First-principles data

Q: What does r2SCAN+rVV10 give for the etch step *Ga + *NH + HF(g) + H2O(g) → *Ga-F + *NH-H + H2O(g) (HF splitting its H-F bond over Ga and NH, with H2O as the proton's relay) on GaN(10-10) with each topmost Ga capped by one NH₂ and each topmost N by one H (0.99 nm² surface cell) (remark: charges from the smooth valence density)?
A: The Bader charge of the reacting Ga atom at the transition state is 1.66 e, the Bader charge of the reacting N atom at the transition state is -1.48 e, the Bader charge of the reacting F atom at the transition state is -0.84 e and the Bader charge of the reacting O atom at the transition state is -1.32 e.